tantalum niobium molybdenum phosphide (TaNbMoP3) (space group Cm), (010) surface, 9.8 Å film; DFT-PBEsol; γ_surf 2.7 J/m2
NaIBr3 (space group P-1); DFT-PBEsol (remark: doubtful); electron band mass 1.25 m0